Calculated properties

Q: What does HSE06 on r2SCAN geometries give for a single Ru impurity in hydrogenated a-SiC with 42% H (εF = Eg/2, referenced to the VBM) (remark: not checked against measurements; the glass is a bond-switching model)?
A: The ground-state charge state is 0.00 e.

Task: estimate the scalar-relativistic r2SCAN result for the Co–Re pair (neutral atoms, isolated) (energies in the center-of-mass system, collision at zero impact parameter, lowest state found) (remark: not checked against measurements; r2SCAN's free Co atom has a configuration that isn't the lowest in CCSD(T); lacks spin-orbit coupling, which matters here).
Answer: closest-approach distance at 1 eV 1.697 Å, closest-approach distance at 3 eV 1.606 Å, closest-approach distance at 10 eV 1.452 Å, closest-approach distance at 30 eV 1.271 Å and closest-approach distance at 100 eV 1.052 Å

Q: What does RPBE give for the Σ13 (320)[001] STGB of CsCl-type RhAl (remark: not checked against measurements)?
A: The work of separation of the interface is 2.28 J m⁻².

Q: What does CCSD(T)//ωB97X-D3(BJ) give for the gas-phase dissociative electron attachment e⁻ + SnH3(iPr) → SnH2(iPr)⁻ + H (remark: not checked against measurements)?
A: The reaction threshold energy from thermochemistry at 0 K is 1.39 eV.

Q: What does r2SCAN+rVV10 give for Al0.83Sc0.17N with 8.33% cation-site Ga doping in the layered-hexagonal (h-BN-type) phase, layers held planar (unstressed, disorder represented by a single Al36Sc8Ga4N48 quasirandom cell)?
A: The mean Bader net atomic charge on aluminum is 2.52 e, the mean Bader net atomic charge on gallium is 1.71 e, the mean Bader net atomic charge on scandium is 1.88 e and the mean Bader net atomic charge on nitrogen is -2.35 e.

Task: estimate the r2SCAN+rVV10 on rev-vdW-DF2 geometries result for an ordered monolayer of the thiol C11H24OS (R-SH → RS* + ½ H2, R = 11-hydroxyundecyl) on bare Ru(0001) (3.97 molecules per nm², 1 per cell) (remark: not checked against measurements).
Answer: reaction energy per molecule relative to the uncoated surface and gas-phase molecules (negative = favorable) -3.31 eV and WF of the uncoated surface 5.17 eV

Task: estimate the r2SCAN+rVV10//rev-vdW-DF2 result for the conversion of surface-bound CH3NC(CH3)(O)NCH3 to Me-amd and atomic oxygen adsorbates on copper (111) (Me-amd: N,N'-dimethylacetamidinate) (remark: not checked against measurements).
Answer: reaction energy at infinite separation of the adsorbed species -1.27 eV

Q: What does CCSD(T)//ωB97X-D3(BJ) give for the gas-phase dissociative electron attachment e⁻ + nBuOH → CH3CH2CH2CH2O⁻ + H (parent molecule: 1-butanol) (remark: not checked against measurements)?
A: The reaction threshold energy from thermochemistry at 0 K is 2.67 eV.

Q: What does ωB97M-V//ωB97X-D3(BJ) give for the ionizing electron–MoF(OH) collision producing MoF + OH⁺ + 2e in the gas phase (remark: not checked against measurements)?
A: The reaction threshold energy from thermochemistry at 0 K is 17.14 eV.

Task: estimate the ωB97M-V//ωB97X-D3(BJ) result for the gas-phase dissociation TiCpH3⁻ → TiCpH2⁻ + H (remark: not checked against measurements; unsure, as CCSD(T) disagrees).
Answer: energy change on dissociation at 0 K 2.55 eV

Task: estimate the r2SCAN with semicore states result for an In atom (bonded to 5 O at 2.08 to 2.24 Å) in amorphous InGaZnO4 (cooled at 3 K/ps) (defect-free, quenched sample 1) (remark: such values missed their lab check, which had only other elements; a learned potential made the glass).
Answer: ¹¹⁵In C_Q 446 MHz

Task: estimate the PBE0-D3(BJ)//ωB97X-D3(BJ) result for the gas-phase ion-pair formation e⁻ + TaCl4(dmp) → TaCl4⁻ + dmp⁺ (rearranged) + e⁻ (dmp: 3-dimethylaminopropyl) (remark: not checked against measurements; a ground state's spin is unsure).
Answer: reaction threshold energy from thermochemistry at 0 K 6.37 eV

Q: What does LDA on r2SCAN geometries give for slip by 1/6[11-2] on (111) in BeSe (space group F-43m) (in the glide set) (remark: not checked against measurements)?
A: The unstable stacking energy, atoms relaxed only perpendicular to the fault plane is 1115 mJ/m² and the generalised stacking fault energy at complete slip, with relaxation restricted to the normal direction is 28.3 mJ/m².

Task: estimate the RPBE on rescaled rev-vdW-DF2 geometries result for Sb in place of one Si atom 4.5 Å below the Si-terminated CoSi2(111) surface (remark: the same calculation in rev-vdW-DF2 missed its lab check on pure metals; the thin clean slab is slightly more stable with its upper planes slid).
Answer: E_form(Sb_Si) with respect to SbH3(g) − 3/2 H2(g) and solid Si 0.73 eV and solute segregation energy (zero at the corresponding site 6.1 Å deep, negative where this site is more stable) 0.01 eV

Q: What does HSE06 ΔSCF on r2SCAN+rVV10 geometries give for a surface O atom (bonded to O and 3 Hf; 1.4 Å below the adsorbate-free surface's top heavy atom) beside reacted F2 (split into 2 × F (on Hf)) on hydroxylated monoclinic HfO2(-111), with 2.3 terminal OH and 2.3 bridging OH per nm² (coverage 0.76 per nm²) (remark: its lab check passed, but had no case like this; other products may be lower; less sure, as electrons probably drifted into a level that the hole pulls down)?
A: The binding energy Eb of the oxygen 1s level with respect to the vacuum level of the surface without adsorbates (calibrated to one measured line) is 538.30 eV and the O 1s binding energy shift relative to the substrate peak is 3.10 eV.

Q: What does PBE0-D3(BJ)//ωB97X-D3(BJ) give for the bimolecular gas-phase addition step Si2H6 + MoO2F2 → MoO(SiH3O)(SiH3)F2 (remark: not checked against measurements)?
A: The enthalpic barrier at 298 K from infinitely separated reactants along the singlet reaction path is 104.5 kJ mol⁻¹.

Q: What does RPBE at r2SCAN's lattice give for a nearest-neighbor Se_Si–H_i pair in Si (charge 0, C3v symmetry, local vibrational mode: the highest of 2, mainly a stretch of Si-H)?
A: The ω_harm (64-site cell, 1 k-point) is 1816 cm-1.

Q: What does r2SCAN+rVV10 give for one Ti atom on free-standing monolayer h-BN with a single B vacancy, at 6% biaxial tension (relaxed adsorption geometry) (remark: this method missed its lab check)?
A: The normal distance to the central plane of the 2D layer is 0.60 Å.

Q: What does r2SCAN on HSE06 geometries give for a nearest-neighbor Fe_Ga–V_N pair in GaN (charge +1, spin 5/2, about Cs symmetry, nucleus: Ga with 4 N at 1.94 to 1.97 Å, 3.18 Å from the atom with the most spin, mean of 2 alike) (remark: the isotropic part lacks core polarization; in a test radical the isotropic part was over 25% off the all-electron value)?
A: The Fermi contact term for ⁶⁹Ga is 8.90 MHz and the Ga-69 dipolar hyperfine constant A_dip (A∥ = A_iso + 2A_dip) is 1.18 MHz.

Task: estimate the r2SCAN+rVV10 result for a single Mo adatom atop a coherently strained Ta monolayer on Mo(110) (remark: not checked against measurements; the added element's arrangement is assumed).
Answer: surface migration energy by the hopping mechanism, easiest direction 0.454 eV

Q: What does PBEsol ΔSCF on r2SCAN+rVV10 geometries give for a surface Si atom (bonded to 3 N, and to Ru of the adsorbate; 0.1 Å below the adsorbate-free surface's top heavy atom) beside intact adsorbed RuCp2 on clean β-Si3N4(0001) surface (adsorbed at an areal density of 0.67/nm²) (remark: its lab check passed, but had no case like this; the surface is metastable, as it has a lower form; partly dissociated, with a bond stretched by over 18%)?
A: The binding energy Eb of the silicon 2p3/2 level with respect to the vacuum level of the surface without adsorbates (calibrated to one measured line) is 107.04 eV and the Si 2p3/2 binding energy shift relative to the substrate peak is 0.31 eV.

Q: What does CCSD(T)//ωB97X-D3(BJ) give for the gas-phase dissociative electron attachment e⁻ + CH3Br → CH3⁻ + Br (remark: not checked against measurements)?
A: The reaction threshold energy from thermochemistry at 0 K is 2.85 eV.

Q: What does harmonic transition-state theory on optB88-vdW//rev-vdW-DF2 give for the reaction SiI2* → SiI* + I* on Si-terminated NiSi2(111) (remark: the same calculation in rev-vdW-DF2 missed its lab check on barriers; no saddle, as the path falls straight to the products; a reactant or product has no intact minimum)?
A: The log10 of the reverse rate constant in s⁻¹ at 300 °C, per site at unit coverages is 9.7.

Q: What does DFT-HSE06 give for the Al_Sc defect in cubic Sc2O3 (lowest-energy configuration for each charge state) (remark: the supercell may bias an open shell's anisotropy; not checked against measurements)?
A: The algebraically smallest eigenvalue of Pij, the elastic dipole tensor, in the +1 charge state with EF at the valence-band edge (positive if the crystal expands) is -8.6 eV, the middle of the three eigenvalues of the elastic dipole P, charge state q = +1, Fermi level pinned at the VBM, P > 0 for expansion is -7.1 eV and the largest principal elastic dipole component, q = +1, Fermi level referenced to and set at the VBM (positive sign for lattice dilation) is -4.7 eV.